Formula	Symmetry	Case	Functional	Remark	Result
ZnLiPS<sub>4</sub>(100) surface	I-4	5.7 Å thick layer	PBEsol	-	electron affinity χ 3.66 eV
ZnCdSe<sub>2</sub>	P-4m2	V<sub>Se</sub><sup>×</sup> defect, 32-atom supercell, elemental reference states	LDA	doubtful: it includes the strain energy of another functional's geometry	formation energy 2.88 eV
Ga<sub>3</sub>AlAs<sub>3</sub>Sb	Pmm2	-	GFN1-xTB (tight binding)	-	Hill shear modulus 26.70 GPa; polycrystalline Young's modulus (Hill) 69.56 GPa; largest normal-mode wavenumber at the simulation cell's Brillouin-zone center 318.8 cm^-1; alloy formation enthalpy from the Pmm2 parent compounds Al<sub>4</sub>As<sub>3</sub>Sb and Ga<sub>4</sub>As<sub>3</sub>Sb -19.81 meV per atom; Poisson's ratio (Hill) 0.303; estimated Vickers hardness (empirical correlation) 4.031 GPa
Cd<sub>3</sub>Na<sub>2</sub>Se<sub>3</sub>S	R3m	-	PBEsol	-	ρ<sub>calc</sub> 4.482 g/cm³; average distance from each atom to its closest neighbor 2.632 Å; unit cell dimension a 8.733 Å; lattice constant c 10.97 Å; average bond length from S to its 5 closest atoms 2.610 Å; average bond length from Se to its 5 closest atoms 2.721 Å